Simulation summary

* bare Mo(110), surface Mo atom (bonded to 10 Mo, and to C and 2 O of the adsorbate; 0.1 Å above the adsorbate-free surface's top heavy atom) beside intact adsorbed CO2, coverage 0.89 per nm²: r²SCAN ΔSCF on r²SCAN+rVV10 geometries (remark: at best metastable, as a reacted form is lower) core-level Mo 3d5/2 binding energy (from the Fermi level, calibrated to one measured line) 227.93 eV, core-level Mo 3d5/2 binding-energy shift (relative to the substrate's own line) 0.03 eV, initial-state part of the Mo 3d5/2 shift (relative to the substrate's own line) 0.14 eV, final-state (screening) part of the Mo 3d5/2 shift (relative to the substrate's own line) -0.11 eV